Formula, Symmetry, System, Method, Result
CaLaSe₂, "P4/mmm, no. 123", -, r²SCAN, lowest optical phonon at the zone centre (negative if imaginary) 82.61 cm⁻¹
Ta₃Ga, "Pm3̄n, no. 223", -, HSE06, density of states within about 0.2 eV of the Fermi level 0.971 states/eV per atom
NaRbO₂, "Imm2, no. 44", -, HSE06, volume 19.6 Å³ per atom
ZrTiPd, "P4/nmm, no. 129", "(001) biaxial strain, ε = -0.8%", PBEsol, lowest optical phonon at the zone centre (negative if imaginary) 86.93 cm⁻¹